DFT results

- amorphous-phase InGaZnO4, Ga atom (bonded to 4 O; 3.32 Å from the defect) at an O vacancy (charge 0; the missing O was bonded to 1 In and 3 Zn; nearest metals Zn at 1.6 Å, Zn at 1.8 Å, In at 1.9 Å, Zn at 2.5 Å and Ga at 3.3 Å): DFT (r2SCAN) (remark: such values missed their lab check; a learned potential made the glass) ⁷¹Ga quadrupole coupling constant (C_Q) 9.6 MHz, asymmetry ηQ of the quadrupole coupling tensor 0.86